formula, space group, method, result, lab value
Fe₃Co₄Zn, Im-3m, DFT (r2SCAN), calculated density 8.52 g/cm3; formation energy with respect to competing phases 54 meV/atom; cohesive energy 4.42 eV/atom; electronic DOS g(E_F) 0.87 per eV per atom, -
Ba₂Si₃O₈, P2₁/c, DFT (r2SCAN), calculated density 3.93 g/cm3; formation energy with respect to competing phases 12 meV/atom; cohesive energy 6.33 eV/atom, density 3.93 g/cm³
K₂Si₄O₉, I-4, DFT (r2SCAN), calculated density 2.12 g/cm3; formation energy with respect to competing phases 21 meV/atom; cohesive energy 5.88 eV/atom, K2Si4O9 (amorphous): density 2.387 g/cm³
Cs₂RbCuF₆, Fm-3m, r2SCAN+U, calculated density 4.64 g/cm3; formation energy with respect to competing phases -36 meV/atom, -